Relaxed structures from a DFT study of the etch step (*N)SiF3 + HF(g) → *NH + SiF4(g) (HF breaking the last Si-N back bond; once the site has reacted with 2 HF) on β-Si3N4(0001) with 6.0 F and 6.0 NH per nm²

They can include metastable forms, forms that only their symmetry keeps from distorting, and reference structures, such as a clean host or a free molecule. Many lattices were held, and may come from another functional. Learned potentials proposed many of the starting structures, and made any amorphous part.

A slab (12 F, 30 H, 60 N and 45 Si atoms), relaxed in r2SCAN+rVV10 with the first 60 atoms held:
147
Lattice="13.1581 0 0 -6.5791 11.3953 0 0 0 25" pbc="T T F"
H 10.91 0.98 6
H 6.86 1.36 6
H 1.97 1.46 6
H 4.33 4.77 6
H 0.28 5.16 6
H 8.55 5.26 6
H -2.25 8.57 6
H 6.86 8.96 6
H 1.97 9.06 6
H 4.55 1.87 6.36
H -0.66 2.73 6.36
H 9.27 3 6.36
H -2.03 5.66 6.36
H 5.92 6.52 6.36
H 2.69 6.8 6.36
H 4.55 9.46 6.36
H -0.66 10.32 6.36
H -3.89 10.6 6.36
N 8.77 0 7.2
Si 10.49 0.21 7.2
Si 7.73 1.38 7.2
Si 1.52 2.21 7.2
N -0.2 2.39 7.2
N 4.61 2.43 7.2
N 8.75 2.78 7.2
N 2.19 3.8 7.2
Si 3.91 4.01 7.2
Si 1.15 5.18 7.2
Si 8.1 6.01 7.2
N -1.97 6.22 7.2
N 6.38 6.19 7.2
N 2.17 6.58 7.2
N 8.768 7.6 7.2
Si -2.67 7.81 7.2
Si 7.73 8.98 7.2
Si 1.52 9.8 7.2
N -0.2 9.99 7.2
N 4.61 10.02 7.2
N -4.41 10.38 7.2
N 4.39 0 8.65
N 10.98 1.02 8.65
N 1.97 1.37 8.65
N 6.78 1.41 8.65
Si 5.06 1.59 8.65
Si -1.15 2.42 8.65
Si 9.25 3.59 8.65
N -2.19 3.8 8.65
N 4.41 4.82 8.65
N 0.2 5.2 8.65
N 8.55 5.17 8.65
Si -1.52 5.39 8.65
Si 5.43 6.22 8.65
Si 2.67 7.38 8.65
N 4.39 7.6 8.65
N -2.17 8.62 8.65
N 1.97 8.97 8.65
N 6.78 9 8.65
Si 5.06 9.19 8.65
Si -1.15 10.02 8.65
Si -3.91 11.18 8.65
N 8.77 0.007 10.098
Si 10.486 0.203 10.091
Si 7.738 1.392 10.092
Si 1.501 2.207 10.096
N -0.224 2.396 10.103
N 4.634 2.422 10.106
N 8.757 2.799 10.107
Si 3.912 3.998 10.1
Si 1.161 5.179 10.104
Si 8.091 6.005 10.094
N -1.938 6.218 10.111
N 6.361 6.177 10.104
N 2.175 6.591 10.103
N -4.382 7.589 10.104
Si -2.664 7.798 10.094
Si 7.744 8.975 10.09
Si 1.512 9.816 10.088
N -0.215 9.983 10.104
N 4.624 10.017 10.102
N -4.387 10.369 10.097
N 2.198 3.795 10.152
N 10.949 1.025 11.534
N 2.016 1.337 11.452
N 6.793 1.377 11.537
N 8.574 5.195 11.538
N -2.205 8.626 11.536
N 2.007 9.009 11.526
N 6.801 8.978 11.536
Si 5.074 1.578 11.565
Si -1.167 2.411 11.568
Si 9.25 3.604 11.573
N 4.36 4.836 11.557
N 0.238 5.143 11.566
Si -1.486 5.387 11.58
Si 5.421 6.221 11.567
Si 2.668 7.416 11.558
Si 5.084 9.194 11.566
Si -1.148 9.994 11.574
Si -3.896 11.174 11.565
N -2.188 3.806 11.672
N 4.39 7.606 11.66
N -2.176 11.381 11.683
H 2.105 1.926 12.272
N 4.596 2.489 12.94
N 8.695 2.743 12.946
N 6.453 6.194 12.928
N -1.971 6.299 12.943
N 2.11 6.578 12.928
N -0.131 9.929 12.948
N 4.617 10.099 12.942
Si 10.457 0.226 12.979
Si 7.73 1.352 12.977
N -0.205 2.367 12.99
Si 3.956 4.048 13.019
Si 1.155 5.193 13.027
Si 8.137 6.027 12.976
Si -2.686 7.83 12.982
Si 7.735 8.954 12.982
Si 1.554 9.81 12.979
N -4.465 10.348 12.957
N 8.768 0 13.123
N -4.376 7.605 13.134
H 0.214 1.455 13.155
N 2.277 3.937 13.494
H 4.721 1.985 13.812
H -0.767 2.591 13.805
H 9.124 3.033 13.818
H -1.915 5.792 13.818
H 6.012 6.522 13.78
H 2.53 6.859 13.812
H 4.625 9.569 13.808
H -0.6 10.15 13.819
H -3.975 10.595 13.81
F 0.139 5.238 14.249
F 10.909 1.03 14.281
F 6.765 1.335 14.25
F 4.613 4.832 14.269
F 8.618 5.201 14.253
F -2.225 8.674 14.255
F 6.77 8.923 14.254
F 2.07 9.001 14.251
F 2.109 1.387 14.488
Si 2.004 2.932 14.835
H 3.635 5.621 15.515
F 0.676 3.116 15.642
F 2.981 6.236 15.772
F 3.193 3.138 15.86

A slab (12 F, 30 H, 60 N and 45 Si atoms), relaxed in r2SCAN+rVV10 with the first 60 atoms held:
147
Lattice="13.1581 0 0 -6.5791 11.3953 0 0 0 25" pbc="T T F"
H 10.91 0.98 6
H 6.86 1.36 6
H 1.97 1.46 6
H 4.33 4.77 6
H 0.28 5.16 6
H 8.55 5.26 6
H -2.25 8.57 6
H 6.86 8.96 6
H 1.97 9.06 6
H 4.55 1.87 6.36
H -0.66 2.73 6.36
H 9.27 3 6.36
H -2.03 5.66 6.36
H 5.92 6.52 6.36
H 2.69 6.8 6.36
H 4.55 9.46 6.36
H -0.66 10.32 6.36
H -3.89 10.6 6.36
N 8.77 0 7.2
Si 10.49 0.21 7.2
Si 7.73 1.38 7.2
Si 1.52 2.21 7.2
N -0.2 2.39 7.2
N 4.61 2.43 7.2
N 8.75 2.78 7.2
N 2.19 3.8 7.2
Si 3.91 4.01 7.2
Si 1.15 5.18 7.2
Si 8.1 6.01 7.2
N -1.97 6.22 7.2
N 6.38 6.19 7.2
N 2.17 6.58 7.2
N 8.768 7.6 7.2
Si -2.67 7.81 7.2
Si 7.73 8.98 7.2
Si 1.52 9.8 7.2
N -0.2 9.99 7.2
N 4.61 10.02 7.2
N -4.41 10.38 7.2
N 4.39 0 8.65
N 10.98 1.02 8.65
N 1.97 1.37 8.65
N 6.78 1.41 8.65
Si 5.06 1.59 8.65
Si -1.15 2.42 8.65
Si 9.25 3.59 8.65
N -2.19 3.8 8.65
N 4.41 4.82 8.65
N 0.2 5.2 8.65
N 8.55 5.17 8.65
Si -1.52 5.39 8.65
Si 5.43 6.22 8.65
Si 2.67 7.38 8.65
N 4.39 7.6 8.65
N -2.17 8.62 8.65
N 1.97 8.97 8.65
N 6.78 9 8.65
Si 5.06 9.19 8.65
Si -1.15 10.02 8.65
Si -3.91 11.18 8.65
N 8.775 0.012 10.102
Si 10.492 0.208 10.095
Si 7.738 1.394 10.092
Si 1.502 2.205 10.101
N -0.221 2.406 10.098
N 4.637 2.421 10.1
N 8.752 2.802 10.105
Si 3.921 3.995 10.111
Si 1.162 5.176 10.101
Si 8.089 6.006 10.093
N -1.937 6.221 10.107
N 6.358 6.182 10.105
N 2.173 6.589 10.104
N 8.776 7.588 10.104
Si -2.666 7.801 10.094
Si 7.74 8.972 10.091
Si 1.515 9.822 10.086
N -0.211 9.981 10.101
N 4.622 10.016 10.104
N -4.385 10.358 10.093
N 2.203 3.797 10.177
N 2.016 1.326 11.443
N 10.966 1.033 11.535
N 6.79 1.381 11.535
Si 5.07 1.558 11.55
N 8.57 5.2 11.537
N -2.197 8.62 11.537
N 2.008 9.018 11.526
N 6.795 8.967 11.536
Si -1.161 2.429 11.568
Si 9.24 3.607 11.572
N 4.387 4.822 11.579
N 0.228 5.139 11.556
Si -1.506 5.387 11.573
Si 5.424 6.231 11.572
Si 2.651 7.421 11.556
Si 5.079 9.193 11.571
Si -1.143 9.989 11.572
Si -3.899 11.165 11.559
N -2.201 3.812 11.659
N 4.375 7.602 11.671
N -2.177 11.367 11.666
H 2.091 1.853 12.306
N 4.539 2.436 12.917
N 8.686 2.751 12.945
N 6.458 6.216 12.928
N -1.974 6.299 12.942
N 2.037 6.596 12.926
N -0.125 9.938 12.947
N 4.614 10.104 12.942
Si 10.471 0.241 12.982
Si 7.722 1.36 12.983
N -0.176 2.506 12.964
Si 1.094 5.189 13.028
Si 8.139 6.036 12.976
Si -2.683 7.835 12.986
Si 7.733 8.959 12.986
Si 1.561 9.83 12.976
N -4.472 10.355 12.954
N 8.776 0.015 13.126
Si 4.065 4.026 13.056
N -4.373 7.613 13.133
H 0.35 1.673 13.204
H 4.415 1.866 13.748
H -0.707 2.755 13.793
H 9.114 3.042 13.817
N 2.389 4.121 13.776
H -1.975 5.769 13.806
H 6.013 6.501 13.793
H 2.405 6.97 13.796
H 4.667 9.596 13.818
H -0.594 10.185 13.812
H -4.11 10.722 13.828
F 6.753 1.338 14.244
F 2.159 1.618 14.212
F 8.624 5.209 14.249
F 2.079 9.006 14.244
F 10.94 1.057 14.264
F 4.753 4.763 14.292
F 0.1 5.191 14.265
F -2.208 8.668 14.258
F 6.769 8.932 14.257
H 2.621 4.874 14.446
Si 2.077 2.916 15.263
F 0.641 2.433 15.77
F 3.467 2.463 15.92
F 2.007 4.296 16.158

A slab (12 F, 30 H, 60 N and 45 Si atoms), relaxed in r2SCAN+rVV10 with the first 60 atoms held:
147
Lattice="13.1581 0 0 -6.5791 11.3953 0 0 0 25" pbc="T T F"
H 10.91 0.98 6
H 6.86 1.36 6
H 1.97 1.46 6
H 4.33 4.77 6
H 0.28 5.16 6
H 8.55 5.26 6
H -2.25 8.57 6
H 6.86 8.96 6
H 1.97 9.06 6
H 4.55 1.87 6.36
H -0.66 2.73 6.36
H 9.27 3 6.36
H -2.03 5.66 6.36
H 5.92 6.52 6.36
H 2.69 6.8 6.36
H 4.55 9.46 6.36
H -0.66 10.32 6.36
H -3.89 10.6 6.36
N 8.77 0 7.2
Si 10.49 0.21 7.2
Si 7.73 1.38 7.2
Si 1.52 2.21 7.2
N -0.2 2.39 7.2
N 4.61 2.43 7.2
N 8.75 2.78 7.2
N 2.19 3.8 7.2
Si 3.91 4.01 7.2
Si 1.15 5.18 7.2
Si 8.1 6.01 7.2
N -1.97 6.22 7.2
N 6.38 6.19 7.2
N 2.17 6.58 7.2
N 8.768 7.6 7.2
Si -2.67 7.81 7.2
Si 7.73 8.98 7.2
Si 1.52 9.8 7.2
N -0.2 9.99 7.2
N 4.61 10.02 7.2
N -4.41 10.38 7.2
N 4.39 0 8.65
N 10.98 1.02 8.65
N 1.97 1.37 8.65
N 6.78 1.41 8.65
Si 5.06 1.59 8.65
Si -1.15 2.42 8.65
Si 9.25 3.59 8.65
N -2.19 3.8 8.65
N 4.41 4.82 8.65
N 0.2 5.2 8.65
N 8.55 5.17 8.65
Si -1.52 5.39 8.65
Si 5.43 6.22 8.65
Si 2.67 7.38 8.65
N 4.39 7.6 8.65
N -2.17 8.62 8.65
N 1.97 8.97 8.65
N 6.78 9 8.65
Si 5.06 9.19 8.65
Si -1.15 10.02 8.65
Si -3.91 11.18 8.65
N 8.771 0.008 10.101
Si 10.487 0.204 10.092
Si 7.738 1.393 10.093
Si 1.505 2.211 10.094
N -0.222 2.391 10.104
N 4.631 2.418 10.106
N 8.759 2.8 10.109
N 2.197 3.796 10.136
Si 3.914 4.001 10.103
Si 1.159 5.18 10.105
Si 8.09 6.005 10.094
N -1.953 6.216 10.106
N 6.363 6.185 10.105
N 2.176 6.592 10.105
N 8.774 7.59 10.106
Si -2.668 7.799 10.092
Si 7.74 8.972 10.09
Si 1.515 9.816 10.089
N -0.212 9.981 10.103
N 4.623 10.017 10.103
N -4.39 10.364 10.095
N 2.034 1.33 11.444
N 10.952 1.028 11.535
N 6.793 1.38 11.54
N 8.58 5.198 11.539
N -2.205 8.624 11.536
N 2.012 9.01 11.528
N 6.799 8.984 11.54
Si 5.074 1.579 11.567
Si -1.159 2.412 11.574
Si 9.253 3.606 11.575
N 4.377 4.828 11.552
N 0.222 5.181 11.556
Si -1.495 5.393 11.575
Si 5.421 6.209 11.57
Si 2.669 7.413 11.563
Si 5.08 9.19 11.568
Si -1.143 9.989 11.574
Si -3.887 11.162 11.555
N -2.183 3.806 11.681
N 4.391 7.601 11.668
N -2.17 11.375 11.689
H 2.328 1.941 12.195
N 4.56 2.476 12.938
N 8.694 2.747 12.949
N 6.453 6.183 12.935
N -1.975 6.301 12.946
N 2.096 6.598 12.948
N -0.125 9.923 12.949
N 4.617 10.102 12.943
Si 10.46 0.231 12.977
Si 7.729 1.356 12.979
N -0.174 2.362 12.981
Si 3.918 4.044 13.018
Si 1.138 5.204 13.019
Si 8.134 6.027 12.978
Si -2.689 7.829 12.98
Si 7.732 8.956 12.985
Si 1.561 9.813 12.979
N -4.463 10.353 12.96
N 8.77 0.005 13.127
H 0.279 1.465 13.133
N -4.379 7.608 13.136
N 2.244 3.949 13.32
H 1.776 3.06 13.449
H 4.67 1.977 13.813
H -0.689 2.607 13.819
H 9.123 3.038 13.819
H -1.933 5.781 13.815
H 5.988 6.417 13.804
H 2.584 6.853 13.799
H 4.636 9.576 13.81
H -0.593 10.161 13.816
H -3.91 10.539 13.789
F 10.916 1.035 14.281
F 6.762 1.337 14.252
F 4.513 4.861 14.257
F 0.131 5.189 14.258
F 8.625 5.206 14.257
F -2.232 8.682 14.254
F 6.774 8.938 14.263
F 2.077 9.017 14.263
F 2.096 1.281 14.967
F 3.746 2.769 16.19
Si 2.337 2.104 16.285
F 1.216 3.17 16.448
F 2.304 1.116 17.49

A slab (12 F, 30 H, 60 N and 45 Si atoms), relaxed in r2SCAN+rVV10 with the first 60 atoms held:
147
Lattice="13.1581 0 0 -6.5791 11.3953 0 0 0 25" pbc="T T F"
H 10.91 0.98 6
H 6.86 1.36 6
H 1.97 1.46 6
H 4.33 4.77 6
H 0.28 5.16 6
H 8.55 5.26 6
H -2.25 8.57 6
H 6.86 8.96 6
H 1.97 9.06 6
H 4.55 1.87 6.36
H -0.66 2.73 6.36
H 9.27 3 6.36
H -2.03 5.66 6.36
H 5.92 6.52 6.36
H 2.69 6.8 6.36
H 4.55 9.46 6.36
H -0.66 10.32 6.36
H -3.89 10.6 6.36
N 8.77 0 7.2
Si 10.49 0.21 7.2
Si 7.73 1.38 7.2
Si 1.52 2.21 7.2
N -0.2 2.39 7.2
N 4.61 2.43 7.2
N 8.75 2.78 7.2
N 2.19 3.8 7.2
Si 3.91 4.01 7.2
Si 1.15 5.18 7.2
Si 8.1 6.01 7.2
N -1.97 6.22 7.2
N 6.38 6.19 7.2
N 2.17 6.58 7.2
N 8.768 7.6 7.2
Si -2.67 7.81 7.2
Si 7.73 8.98 7.2
Si 1.52 9.8 7.2
N -0.2 9.99 7.2
N 4.61 10.02 7.2
N -4.41 10.38 7.2
N 4.39 0 8.65
N 10.98 1.02 8.65
N 1.97 1.37 8.65
N 6.78 1.41 8.65
Si 5.06 1.59 8.65
Si -1.15 2.42 8.65
Si 9.25 3.59 8.65
N -2.19 3.8 8.65
N 4.41 4.82 8.65
N 0.2 5.2 8.65
N 8.55 5.17 8.65
Si -1.52 5.39 8.65
Si 5.43 6.22 8.65
Si 2.67 7.38 8.65
N 4.39 7.6 8.65
N -2.17 8.62 8.65
N 1.97 8.97 8.65
N 6.78 9 8.65
Si 5.06 9.19 8.65
Si -1.15 10.02 8.65
Si -3.91 11.18 8.65
N 8.771 0.007 10.099
Si 10.487 0.203 10.092
Si 7.739 1.392 10.092
Si 1.501 2.207 10.096
N -0.224 2.398 10.103
N 4.634 2.422 10.106
N 8.757 2.799 10.108
Si 3.915 3.999 10.103
Si 1.161 5.179 10.105
Si 8.088 6.003 10.095
N -1.936 6.217 10.113
N 6.36 6.175 10.102
N 2.174 6.591 10.102
N 8.776 7.587 10.106
Si -2.664 7.797 10.094
Si 7.744 8.975 10.09
Si 1.512 9.816 10.088
N -0.214 9.982 10.103
N 4.625 10.019 10.101
N -4.385 10.367 10.096
N 2.199 3.795 10.156
N 10.953 1.021 11.537
N 2.015 1.335 11.45
N 6.794 1.377 11.537
N 8.561 5.192 11.543
N -2.203 8.622 11.537
N 2.002 9.009 11.527
N 6.802 8.984 11.537
Si 5.075 1.573 11.562
Si -1.169 2.411 11.569
Si 9.247 3.605 11.575
N 4.368 4.833 11.563
N 0.243 5.149 11.573
Si -1.484 5.387 11.582
Si 5.421 6.226 11.566
Si 2.67 7.42 11.552
N 4.39 7.608 11.645
Si 5.085 9.195 11.566
Si -1.148 9.991 11.572
Si -3.894 11.173 11.561
N -2.189 3.808 11.673
N -2.175 11.378 11.676
H 2.109 1.923 12.27
N 4.59 2.477 12.937
N 8.695 2.742 12.948
N 6.446 6.226 12.932
N -1.972 6.297 12.946
N 2.125 6.581 12.93
N -0.134 9.932 12.947
N 4.611 10.089 12.946
Si 10.459 0.219 12.981
Si 7.731 1.351 12.978
N -0.204 2.375 12.99
Si 3.964 4.039 13.023
Si 1.165 5.199 13.031
Si 8.127 6.033 12.979
Si -2.686 7.828 12.983
Si 7.739 8.96 12.983
Si 1.55 9.811 12.981
N -4.456 10.348 12.955
N -4.376 7.607 13.138
N 2.189 11.394 13.127
H 0.215 1.463 13.154
N 2.286 3.946 13.509
H 6.036 6.709 13.727
H 4.734 1.981 13.811
H -0.769 2.595 13.804
H 9.124 3.033 13.819
H -1.935 5.781 13.817
H 2.593 6.884 13.781
H 4.597 9.541 13.802
H -0.605 10.153 13.817
H -3.97 10.6 13.808
F 6.763 1.336 14.25
F 10.913 1.029 14.28
F 4.643 4.779 14.288
F 8.609 5.202 14.253
F 0.156 5.258 14.261
F -2.221 8.669 14.258
F 6.778 8.932 14.255
F 2.05 9.003 14.257
F 2.082 1.377 14.466
Si 2.01 2.918 14.834
H 4.404 6.249 15.023
F 4.287 7.178 15.078
F 0.686 3.124 15.647
F 3.199 3.078 15.862
